DFT results

Compound & System & Theory & Remark & Result \\
\hline
reaction SiHOCH(CH2N(CH3)2)(CH3)* → SiOCH(CH2N(CH3)2)(CH3)* + H* on Ni/Si-terminated NiSi(010) (axes b < a < c) & - & rev-vdW-DF2 & not checked against measurements & reaction energy with each species adsorbed separately -0.27 eV \\
Al$_{0.67}$Sc$_{0.33}$N in the wurtzite structure with 4.17% C and 4.17% O anion substitution & fully relaxed, single Al$_{32}$Sc$_{16}$C$_{2}$N$_{44}$O$_{2}$ SQS & r2SCAN+rVV10 & this method missed its lab check & basal-plane high-frequency permittivity ε$_{∞}$,11, 3 ∥ c 5.03; ε$_{∞}$,∥ 5.39 \\
an isolated pair of neutral La and Pt atoms & lowest electronic state found & scalar-relativistic r2SCAN & - & ΔE from the lowest to the next-lowest electronic configuration found at R = 0.4 Å 0.62 eV; ΔE from the lowest to the next-lowest electronic configuration found at R = 0.45 Å 0.19 eV; ΔE from the lowest to the next-lowest electronic configuration found at R = 0.6 Å 0.41 eV; ΔE from the lowest to the next-lowest electronic configuration found at R = 0.8 Å 0.01 eV; ΔE from the lowest to the next-lowest electronic configuration found at R = 0.9 Å 0.37 eV; ΔE from the lowest to the next-lowest electronic configuration found at R = 1 Å 0.13 eV \\
cyclo[CCH(O)CHCHCHCH$_{2}$]_ad + O_ad → cyclo[CCH(O)CHCHCHCH]_ad + OH_ad on the (211) surface of Rh & - & harmonic transition-state theory on r2SCAN+rVV10//rev-vdW-DF2 & the same calculation in rev-vdW-DF2 missed its lab check on barriers; the slab's lower magnetic state isn't used & log10 k$_{fwd}$ (s⁻¹ per site, unit coverages) at 200 °C -0.9; log10 k$_{fwd}$ (s⁻¹ per site, unit coverages) at 300 °C 1.5; log10 k$_{fwd}$ (s⁻¹ per site, unit coverages) at 400 °C 3.2; log10 of the reverse rate constant in s⁻¹ at 300 °C, per site at unit coverages -3.2 \\